First-principles data

HISS predicts that a Si dangling bond (backed by three Si, a centre of the Pb family) with added Br near the interface of SiO2 on Si(001) (model 3) (0.9 Å into the Si from interface 1) (remark: one site in one model; the site was built around H, so may be tight; a lower structure may be missing; not checked against measurements) has a defect passivation energy with chemical potentials set by Br2 molecules (Fermi energy at Si midgap, negative if exothermic) of -2.14 eV and a HBr passivation energy E_pass with 1/2 H2 evolved (E_F = E_v + E_g/2 of Si, exothermic if negative) of -1.57 eV.